DFT results

A C atom (bonded to 3 H and N; one of 8 alike) of intact adsorbed Zr(NMe2)4 on a-SiO2 functionalized with OH at 4.1 groups/nm² (surface coverage 0.69 nm⁻²) was studied in r2SCAN ΔSCF on r2SCAN+rVV10 geometries (remark: not checked against measurements; one small patch, and a learned potential made the glass; the surface is metastable, as it has a lower form; at best metastable, as a reacted form is lower), where its core-level C 1s binding-energy shift (relative to C bonded to 3 H and N in gaseous Zr(NMe2)4) equals -0.26 eV, its initial-state part of the C 1s shift (relative to C bonded to 3 H and N in gaseous Zr(NMe2)4) equals 0.44 eV and its final-state (screening) part of the C 1s shift (relative to C bonded to 3 H and N in gaseous Zr(NMe2)4) equals -0.70 eV.